First-principles data

fluorite-type SrCl2 (Fm-3m, No. 225), (110) facet, slab thickness = 7.3 Å
functional: r2SCAN
surface energy: 0.35 J/m²

ThCr2Si2-type BaFe2As2, (101) facet, slab thickness = 7.5 Å
functional: PBEsol
remark: doubtful: a missing or small moment may come from starting with too little spin, or none
surface energy: 1.24 J/m²